| Compound | Space group | Case | Method | Remark | Diffusion barrier of oxygen vacancies along the easiest route, computed with a machine-learning force field (MLFF) [eV] |
|---|---|---|---|---|---|
| Ca<sub>3</sub>Al<sub>2</sub>Si<sub>3</sub>O<sub>12</sub> garnet | - | ion: O, by: vacancy, directions: 1 | a learned potential (on structures that it relaxed and DFT didn't) | - | 1.42 |
| Zn<sub>2</sub>ScTi<sub>2</sub>TaO<sub>10</sub> | #57 | ion: O, by: vacancy, directions: 1 | a learned potential (on structures that it relaxed and DFT didn't) | - | 0.14 |
| GaAlO<sub>3</sub> | #161 | ion: O, by: vacancy, directions: 1 | a learned potential (on structures that it relaxed and DFT didn't) | - | 1.60 |
| HgCdNb2O7 | Ima2, orthorhombic | ion: O, by: vacancy, directions: 1 | a learned potential (on structures that it relaxed and DFT didn't) | - | 0.30 |
| La<sub>2</sub>CoO<sub>4</sub> | #139 | ion: O, by: vacancy, directions: 1 | a learned potential (on structures that it relaxed and DFT didn't) | - | 0.54 |
| thallium metavanadate | #11 | ion: O, by: vacancy, directions: 1 | a learned potential (on structures that it relaxed and DFT didn't) | - | 0.11 |
| CoInGaO4 | P2/m | ion: O, by: vacancy, directions: 1 | a learned potential (on structures that it relaxed and DFT didn't) | - | 1.36 |
| Lu2TiO5 | Pnma | ion: O, by: vacancy, directions: 1 | a learned potential (on structures that it relaxed and DFT didn't) | - | 0.31 |
| tin monoxide | #29 | ion: O, by: vacancy, directions: 1 | a learned potential (on structures that it relaxed and DFT didn't) | here with no correction for the supercell's size | 0.28 |
| In2TiO5 | Pnma | ion: O, by: vacancy, directions: 1 | a learned potential (on structures that it relaxed and DFT didn't) | - | 0.81 |
| CeNi<sub>2</sub>O<sub>4</sub> | #129 | ion: O, by: vacancy, directions: 1 | a learned potential (on structures that it relaxed and DFT didn't) | - | 0.41 |
| Cs2BaO2 | R-3m | ion: O, by: vacancy, directions: 1 | a learned potential (on structures that it relaxed and DFT didn't) | - | 0.45 |